ZnPtIrO$_{6}$ [P$\bar{3}$1c, #163] by r²SCAN -> magnitude of m$_{s}$(Ir) with SOC 0.87 Bohr magnetons, magnitude of m$_{s}$(O) with SOC 0.16 Bohr magnetons
Sb (0001)/TaSi$_{2}$ (0001) by r2SCAN+rVV10 -> work of adhesion W$_{ad}$ (at most 2γ_metal) 0.48 J m⁻²